DFT results

r2SCAN+U predicts that the random-alloy phase of Ni0.5Mg0.5WO4 in P2/c has an average sphere-integrated spin moment magnitude per Ni atom of 1.71 μ_B.

r²SCAN gives the random-alloy phase of Fe0.733Ta0.267B in Cmcm an average sphere-integrated spin moment magnitude per Fe atom of 2.27 μ_B.

r2SCAN+U predicts that the random-alloy phase of LuNi0.75Rh0.25O3 in Pnma has an average sphere-integrated spin moment magnitude per Ni atom of 1.33 μ_B and an average sphere-integrated spin moment magnitude per Rh atom of 0.46 μ_B.

r²SCAN predicts that the random-alloy phase of FeAl0.733Si0.267 in P4/mmm has an average sphere-integrated spin moment magnitude per Fe atom of 1.35 μ_B.

r²SCAN predicts that the random-alloy phase of Cu3Sb0.5Fe0.5S4 in I-42m has an average sphere-integrated spin moment magnitude per Cu atom of 0.09 μ_B and an average sphere-integrated spin moment magnitude per Fe atom of 3.31 μ_B.

r²SCAN predicts that the random-alloy phase of (Y0.75Bi0.25)2Ir2O7 in Fd-3m has an average sphere-integrated spin moment magnitude per Ir atom of 0.25 μ_B.

r²SCAN gives the random-alloy phase of (Fe0.25Ni0.75)2MnAl in I4/mmm an average sphere-integrated spin moment magnitude per Ni atom of 0.69 μ_B, an average sphere-integrated spin moment magnitude per Fe atom of 2.00 μ_B, an average sphere-integrated spin moment magnitude per Mn atom of 3.45 μ_B and an average sphere-integrated spin moment magnitude per Al atom of 0.07 μ_B.

r2SCAN+rVV10 predicts that the random-alloy phase of Cd0.938V0.062S in P63mc has an average sphere-integrated spin moment magnitude per V atom of 2.26 μ_B.

r²SCAN gives the random-alloy phase of Al0.75Mo0.25P in F-43m an average sphere-integrated spin moment magnitude per Mo atom of 0.75 μ_B.

r²SCAN predicts that the random-alloy phase of Be0.5Mn0.5Se in F-43m has an average sphere-integrated spin moment magnitude per Mn atom of 4.22 μ_B.

r2SCAN+U predicts that a random alloy of Ba3MnVO8 in R-3m has an average sphere-integrated spin moment magnitude per Mn atom of 1.53 μ_B.

r²SCAN gives a random alloy of Mg0.875Cu0.125WO4 in P2/c an average sphere-integrated spin moment magnitude per Cu atom of 0.70 μ_B.

r2SCAN+U gives the random-alloy phase of Ni0.75Zn0.25CO3 in R-3c an average sphere-integrated spin moment magnitude per Ni atom of 1.73 μ_B.

r²SCAN predicts that the random-alloy phase of Mg0.25Cu0.75WO4 in P2/c (remark: The cell didn't keep the structure that is given, since it was strained by 6%, so its values are those of a distorted form) has an average sphere-integrated spin moment magnitude per Cu atom of 0.69 μ_B.

r2SCAN+U gives the random-alloy phase of TiInO3 in P-1 an average sphere-integrated spin moment magnitude per Ti atom of 0.67 μ_B.

r2SCAN+U predicts that the random-alloy phase of Ta2V0.75Cr0.25O6 in P42/mnm has an average sphere-integrated spin moment magnitude per V atom of 2.14 μ_B and an average sphere-integrated spin moment magnitude per Cr atom of 3.08 μ_B.

r²SCAN predicts that the random-alloy phase of Fe3.75V1.25SiB2 in I4/mcm has an average sphere-integrated spin moment magnitude per Fe atom of 2.33 μ_B, an average sphere-integrated spin moment magnitude per V atom of 0.17 μ_B, an average sphere-integrated spin moment magnitude per Si atom of 0.07 μ_B and an average sphere-integrated spin moment magnitude per B atom of 0.07 μ_B.

r2SCAN+rVV10 gives the random-alloy phase of Mo0.75Nb0.25Se2 in R3m an average sphere-integrated spin moment magnitude per Mo atom of 0.05 μ_B and an average sphere-integrated spin moment magnitude per Nb atom of 0.12 μ_B.

r²SCAN gives the random-alloy phase of Cu0.5Ag0.5CrSe2 in R3m an average sphere-integrated spin moment magnitude per Cr atom of 2.93 μ_B and an average sphere-integrated spin moment magnitude per Se atom of 0.09 μ_B.

r2SCAN+U gives a random alloy of V0.25Ti0.75O2 in Pnma an average sphere-integrated spin moment magnitude per V atom of 0.77 μ_B.

r²SCAN predicts that the random-alloy phase of (Co0.25Fe0.75)2MnAl in Fm-3m (remark: The cell didn't keep the structure that is given, since it was strained by 9%, so its values are those of a distorted form) has an average sphere-integrated spin moment magnitude per Co atom of 1.28 μ_B, an average sphere-integrated spin moment magnitude per Fe atom of 2.60 μ_B, an average sphere-integrated spin moment magnitude per Mn atom of 3.18 μ_B and an average sphere-integrated spin moment magnitude per Al atom of 0.13 μ_B.

r2SCAN+U gives the random-alloy phase of (V0.75Cr0.25)2WO6 in P42/mnm an average sphere-integrated spin moment magnitude per V atom of 1.50 μ_B and an average sphere-integrated spin moment magnitude per Cr atom of 2.42 μ_B.

r2SCAN+U predicts that a random alloy of Ni2.167Zn0.833V2O8 in Cmce has an average sphere-integrated spin moment magnitude per Ni atom of 1.68 μ_B.

r²SCAN gives the random-alloy phase of Co2Mn0.25Hf0.75Sn in Fm-3m an average sphere-integrated spin moment magnitude per Co atom of 1.14 μ_B, an average sphere-integrated spin moment magnitude per Hf atom of 0.16 μ_B and an average sphere-integrated spin moment magnitude per Mn atom of 3.63 μ_B.

r²SCAN predicts that a random alloy of Zn0.75Cu0.25WO4 in P2/c has an average sphere-integrated spin moment magnitude per Cu atom of 0.70 μ_B.

r²SCAN predicts that the random-alloy phase of Co0.233Fe0.767Al in Pm-3m has an average sphere-integrated spin moment magnitude per Co atom of 0.32 μ_B and an average sphere-integrated spin moment magnitude per Fe atom of 1.96 μ_B.

r²SCAN predicts that the random-alloy phase of CoRuMnSn in Fm-3m has an average sphere-integrated spin moment magnitude per Co atom of 1.26 μ_B, an average sphere-integrated spin moment magnitude per Ru atom of 0.23 μ_B and an average sphere-integrated spin moment magnitude per Mn atom of 3.49 μ_B.

r²SCAN predicts that the random-alloy phase of Fe0.267Co0.733Ti2S4 in C2/m has an average sphere-integrated spin moment magnitude per Co atom of 1.83 μ_B, an average sphere-integrated spin moment magnitude per Fe atom of 3.02 μ_B and an average sphere-integrated spin moment magnitude per Ti atom of 0.30 μ_B.

r2SCAN+U gives the random-alloy phase of Y0.5Gd0.5TiO3 in Pnma an average sphere-integrated spin moment magnitude per Gd atom of 6.82 μ_B and an average sphere-integrated spin moment magnitude per Ti atom of 0.67 μ_B.

r2SCAN+U gives the random-alloy phase of Ni0.25Cu0.75Nb2O6 in Pbcn an average sphere-integrated spin moment magnitude per Cu atom of 0.70 μ_B and an average sphere-integrated spin moment magnitude per Ni atom of 1.70 μ_B.

r2SCAN+rVV10 gives the random-alloy phase of Zn0.733Cr0.267Te in F-43m an average sphere-integrated spin moment magnitude per Cr atom of 3.63 μ_B.

r2SCAN+U gives the random-alloy phase of Ni0.625Co0.375O in Fm-3m an average sphere-integrated spin moment magnitude per Ni atom of 1.66 μ_B and an average sphere-integrated spin moment magnitude per Co atom of 2.58 μ_B.